| Formula | Case | Method | Remark | Fermi level above the amorphous Al2O3 VBM at which charge states +1 and 0 have equal formation energy [eV] |
|---|---|---|---|---|
| an O vacancy with added F near the interface of amorphous Al2O3 on amorphous SiO2 | 2.6 Å into the amorphous Al2O3 from interface 1 | HISS | one site in one model; a metastable level in HSE06; the glass itself may hold the carrier; the same calculation in HSE06 missed its lab check | 5.87 |